vdW-DF-cx gives As2LiSn2 (R-3m, rhombohedral) a heat of formation of -0.26 eV atom⁻¹.